Calculated properties

vdW-DF-cx gives intermetallic Ta<sub>3</sub>Pt in Pm-3n (remark: doubtful: the average over energy may be far from the value at the Fermi level itself, and can even change the other way) a density of states within about 0.4 eV of the Fermi level of 0.984 states/eV per atom.
GGA-PBEsol gives Ni substituting for Pt in PtTe2 in P-3m1 (1 in 9) a density of states within about 0.4 eV of the Fermi level of 0.409 states/eV per atom.